Sr2NbSnO6 [P4/mmm], at 6 GPa
functional: r2SCAN
DOS within ~0.2 eV of EF: 0.334 states/eV per atom